DFT results

We ran r2SCAN ΔSCF on r2SCAN+rVV10 geometries on an Al atom (bonded to 3 C, and to O of the surface) of intact adsorbed AlMe3 on bare, unpassivated amorphous Al₂O₃ (surface concentration Γ = 0.90 nm⁻²) (remark: its lab check passed, but had no case like this; one small patch, and a learned potential made the glass; its calibration, in a metal, may not carry over; at best metastable, as a reacted form is lower) and found that its binding energy Eb of the aluminum 2p3/2 level with respect to the vacuum level of the surface without adsorbates (calibrated to one measured line) is 79.01 eV.